[r2SCAN] CaIn2TiO6 (R3), at 3 GPa: static dielectric constant = 16
[PBEsol] GeInF5 (C2/c), on the lattice of GeBiF5: static dielectric constant = 18
[r2SCAN] hexagonal barium dibromide: static dielectric constant = 12
[r2SCAN] BeZn5Te6 (beryllium zinc telluride) (P3m1): static dielectric constant = 10